{"compound": "gas-phase dissociative electron attachment e⁻ + SbMe3 → SbMe2⁻ + CH3", "method": "B2GP-PLYP-D3(BJ)//ωB97X-D3(BJ)", "remark": "not checked against measurements", "thermochemical reaction threshold ΔE(0 K) [eV]": 1.64}
{"compound": "the gas-phase dissociative electron attachment e⁻ + BMe(NEt2) → BMe + NEt2⁻", "method": "r²SCAN-D4//ωB97X-D3(BJ)", "remark": "not checked against measurements", "thermochemical reaction threshold ΔE(0 K) [eV]": 3.68}
{"compound": "CoCl(AsH3)⁻ + Cl dissociation channel of electron attachment to an isolated CoCl2(AsH3) molecule", "method": "B2GP-PLYP-D3(BJ)//ωB97X-D3(BJ)", "remark": "not checked against measurements; a ground state's spin is unsure; an electronic state is unsure", "thermochemical reaction threshold ΔE(0 K) [eV]": 2.96}
{"compound": "the gas-phase dissociative ionization e⁻ + Nb(O)Me3 → NbMe3 + O⁺ + 2 e⁻", "method": "CCSD(T)//ωB97X-D3(BJ)", "remark": "not checked against measurements; a large triples correction", "thermochemical reaction threshold ΔE(0 K) [eV]": 21.75}
{"compound": "capture of a free electron by vapor-phase SiF(OH)3 with dissociation to SiF(OH)2⁻ + OH", "method": "B2GP-PLYP-D3(BJ)//ωB97X-D3(BJ)", "remark": "not checked against measurements", "thermochemical reaction threshold ΔE(0 K) [eV]": 4.27}
{"compound": "gas-phase dissociative electron attachment e⁻ + SiMe(NHMe) → Si(NHMe)⁻ + CH3", "method": "CCSD(T)//ωB97X-D3(BJ)", "remark": "not checked against measurements; a ground state's spin is unsure", "thermochemical reaction threshold ΔE(0 K) [eV]": 3.04}
{"compound": "gas-phase dissociative ionization e⁻ + Si(OEt)4 → Si(OEt)3⁺ + OEt + 2 e⁻", "method": "PBE0-D3(BJ)//ωB97X-D3(BJ)", "remark": "not checked against measurements; a structure keeps a stray imaginary mode", "thermochemical reaction threshold ΔE(0 K) [eV]": 10.89}
{"compound": "gas-phase dissociative electron attachment e⁻ + MoO2Cl2(OMe2) → MoO2Cl(OMe2)⁻ (as loosely held pieces) + Cl", "method": "ωB97M-V//ωB97X-D3(BJ)", "remark": "not checked against measurements; a ground state's spin is unsure", "thermochemical reaction threshold ΔE(0 K) [eV]": 1.77}
{"compound": "gas-phase dissociative ionization e⁻ + ZrCl2(NMe2) → ZrCl2 + NMe2⁺ + 2 e⁻", "method": "CCSD(T)//ωB97X-D3(BJ)", "remark": "not checked against measurements; a ground state's spin is unsure; the ion is taken intact, though it has a lower isomer", "thermochemical reaction threshold ΔE(0 K) [eV]": 13.21}
{"compound": "gas-phase DEA channel CH2FCF3 + e⁻ → CH2FCF2⁻ (as loosely bound fragments) + F", "system": "parent molecule: 1,1,1,2-tetrafluoroethane", "method": "ωB97M-V//ωB97X-D3(BJ)", "remark": "not checked against measurements", "thermochemical reaction threshold ΔE(0 K) [eV]": 3.19}
{"compound": "dissociative electron attachment to gas-phase PbF yielding F⁻ and Pb", "method": "B2GP-PLYP-D3(BJ)//ωB97X-D3(BJ)", "remark": "not checked against measurements; an atom's spin-orbit lowering may be too small", "thermochemical reaction threshold ΔE(0 K) [eV]": 0.76}
{"compound": "dissociative electron attachment to gas-phase ZrCl2(NH2) forming NH2⁻ and ZrCl2", "method": "PBE0-D3(BJ)//ωB97X-D3(BJ)", "remark": "not checked against measurements", "thermochemical reaction threshold ΔE(0 K) [eV]": 3.91}